Computed values

PbZrO2Se (space group P4/mmm, tetragonal), using the BaZrO2Se cell parameters
functional: MACE-MPA-0 (machine-learned potential)
bulk modulus: 90 GPa

Ta2WMoP4 (space group P3m1)
functional: SevenNet-l3i5 (machine-learned potential)
bulk modulus: 222 GPa

L21 ZrCo2Sn
functional: DFT-r2SCAN
bulk modulus: 161 GPa

KCl
functional: SevenNet-0 (machine-learned potential)
bulk modulus: 13 GPa
experiment: bulk modulus = 17.4 GPa (NaCl structure, 298 K, adiabatic)

HfZr3Mo2N6 (space group P-3m1, trigonal)
functional: PET-MAD-S 1.6 (machine-learned potential)
bulk modulus: 256 GPa

Ga2AlAs3 (space group P3m1)
functional: PET-MAD-S 1.6+D3(BJ) (machine-learned potential)
bulk modulus: 68 GPa

zinc-blende SiGe (space group F-43m)
functional: SevenNet-0 (machine-learned potential)
bulk modulus: 77 GPa

ordered Mg0.5Hg0.5I2 (space group P-4m2, tetragonal)
functional: PBE+D3(BJ)
bulk modulus: 13 GPa

Ti4C3N (space group Pm-3m, cubic)
functional: DFT-PBEsol
bulk modulus: 277 GPa

thortveitite-type Cd2V2O7
functional: DFT-PBE
bulk modulus: 82 GPa

LiMg5O3F5 (space group R3m, rhombohedral)
functional: SevenNet-0 (machine-learned potential)
bulk modulus: 78 GPa

Fe2PtPd (space group Pmmm, orthorhombic)
functional: EAM (force field)
bulk modulus: 187 GPa

NaAuCl2 (space group P4/mmm)
functional: PET-OMat-S (machine-learned potential)
bulk modulus: 36 GPa

Ti2PN (space group P4/mmm, tetragonal)
functional: PET-OMat-S (machine-learned potential)
bulk modulus: 182 GPa

MoSi3C4 (space group Cm, monoclinic)
functional: MACE-MPA-0 (machine-learned potential)
bulk modulus: 186 GPa

Nb6CN5 (space group P2/m, monoclinic)
functional: PET-MAD-S 1.6 (machine-learned potential)
bulk modulus: 269 GPa

Sn2Pb3Ge5 (space group I-4m2)
functional: MACE-MPA-0 (machine-learned potential)
bulk modulus: 35 GPa

Tl2Te5 (space group I4/m)
functional: rev-vdW-DF2
bulk modulus: 20 GPa

ordered Sb2Se1.5Te1.5 (space group Pm, monoclinic)
functional: MACE-MPA-0+D3(BJ) (machine-learned potential)
bulk modulus: 24 GPa

BaSrZr2O6 (space group I-42m, tetragonal)
functional: rigid-ion Morse (force field)
bulk modulus: 158 GPa

ordered Ta0.25Nb0.75Sb (space group Cm, monoclinic)
functional: MACE-MPA-0+D3(BJ) (machine-learned potential)
bulk modulus: 168 GPa

La2NiAlO6 (space group P4/mmm, tetragonal)
functional: MACE-MPA-0 (machine-learned potential)
bulk modulus: 183 GPa

Ag2ZnSiS4 (space group I-42m, tetragonal)
functional: SevenNet-0 (machine-learned potential)
bulk modulus: 51 GPa

ordered Sn0.25Si0.75O2 (space group Immm, orthorhombic)
functional: DFT-PBE
bulk modulus: 232 GPa